Calculated properties

| Formula | System | Functional | Remark | Result |
|---|---|---|---|---|
| beta-Si3N4 | oxygen interstitial (O(i)), charge -1, spin 1/2, about Cs symmetry, nucleus: Si with 4 N at 1.74 Å, 3.06 Å from the atom with the most spin | HSE06 | this charge is never the stable one; the isotropic part lacks core polarization | isotropic ²⁹Si hyperfine coupling a -0.89 MHz; axial ²⁹Si hyperfine coupling b (A∥ = a + 2b) -0.53 MHz |
| MgF2(110) slab | reaction Mg* + F* + Si(CH3)3(OCH3)(g) → Mg(OCH3)* + SiF(CH3)3(g) at a top Mg atom (originally bonded to 5 F), lateral cell area of 1.58 nm² | r2SCAN+rVV10 | not checked against measurements | reaction energy of the ligand's uptake 0.11 eV |
| gaseous CoF(CO)3 | name: tricarbonylfluorocobalt | binary-encounter-Bethe (BEB) theory on Hartree-Fock orbitals with an ωB97M-V threshold | not checked against measurements; Hartree-Fock's electronic state may differ from DFT's; a ground state's spin is unsure | peak total electron-impact ionization cross section 10.6 Å²; electron energy at the peak of the ionization cross section 113 eV |
| I2 on the bare copper (111) surface | coverage 1.14 per nm², reacted: split into 2 × I (on Cu), 1 I-I bond opened | rev-vdW-DF2 | the same calculation in r2SCAN+rVV10 missed its lab check | reactive adsorption energy from the gas (negative if exothermic) -3.50 eV |